Calculated properties

Crystal & Case & Functional & Remark & Cl-Zn separation at the saddle point (bond formed in the reaction) [Å] & Si-F separation at the saddle point (bond formed in the reaction) [Å] & Silicon-chlorine distance in the transition-state geometry, for the bond that breaks [Å] & Fluorine-zinc distance in the transition-state geometry, for the bond that breaks [Å] & Lower limit of the imaginary vibrational frequency at the transition state [cm^-1] \\
\hline
fluorinated (10-10) facet of wurtzite-phase ZnO carrying 11.9 F per square nanometre & ligand transfer F* + SiH2Cl2 → Cl* + SiH2FCl, which hands Cl to a top Zn atom (originally bonded to 4 F and 1 O), surface area of 1.34 nm² per cell & r2SCAN+rVV10 & the surface is metastable, as it has a lower form & 2.40 & 1.82 & 2.33 & 2.21 & 85 \\